Computed values

Crystal & Symmetry & System & Method & Directionally averaged tensile surface stress [N/m] \\
\hline
Sc$_{3}$AsTe$_{3}$(30$\bar{3}$1) surface & P6$_{3}$/m, hexagonal & terminated by half a layer of Te over half a layer of Te and ScAs & r2SCAN+rVV10 & 0.4 \\
BaSn$_{2}$(0001) surface & P$\bar{3}$m1, trigonal & terminated by half a layer of Ba over Sn & r²SCAN & 0.2 \\
ordered Hg$_{0.8}$Zn$_{0.2}$Te(11$\bar{2}$0) surface & R3m, rhombohedral & terminated by Hg$_{4}$ZnTe$_{5}$ over Hg$_{4}$ZnTe$_{5}$ & r2SCAN+rVV10 & 0.4 \\
Sr5YSe6 & C2/m & (10-1) surface, ending in Se over Sr5YSe4 & r2SCAN+rVV10 & 0.8 \\
Y$_{3}$Pd(100) surface & Pnma, orthorhombic & terminated by Y over Pd & r²SCAN & 1.1 \\
CaY$_{3}$In$_{2}$(211) surface & Pmma, orthorhombic & terminated by YIn over CaY & r²SCAN & 0.7 \\
KU$_{2}$Se$_{6}$(001) surface & Immm, orthorhombic & terminated by half a layer of K over 2 Se & r2SCAN+rVV10 & -0.1 \\
Na2AgAs & Cmcm & (001) surface, ending in half a plane of Na2As over Ag & r²SCAN & 0.3 \\
LaZn2Al2 & I4/mmm & (001) surface, ending in half a plane of La over Zn & r²SCAN & 0.8 \\
MgIn$_{2}$F$_{4}$(010) surface & C2/c, monoclinic & terminated by 2 F over 2 In & r²SCAN & 0.0 \\
K$_{4}$Na$_{2}$Si$_{6}$O$_{15}$(10$\bar{1}$) surface & C2/c, monoclinic & terminated by K over K, Na, O, O, O and Si & r²SCAN & 0.6 \\
YPdSn(10$\bar{1}$0) surface & P$\bar{6}$2m, hexagonal & terminated by half a layer of YPdSn over Sn & r²SCAN & 1.3 \\
SrCu$_{2}$Ge$_{2}$(103) surface & I4/mmm, tetragonal & terminated by Cu over Ge & r²SCAN & -0.1 \\
Ba$_{3}$MoN$_{3}$(0001) surface & P6$_{3}$/m, hexagonal & terminated by Ba$_{3}$MoN$_{3}$ over Ba$_{3}$MoN$_{3}$ & r2SCAN+rVV10 & 1.2 \\
NbFeP(001) surface & Pnma, orthorhombic & terminated by Fe over P & r²SCAN & 2.5 \\
BaZn2Sb2 & Pnma & (001) surface, ending in Sb over Zn & r2SCAN+rVV10 & 0.9 \\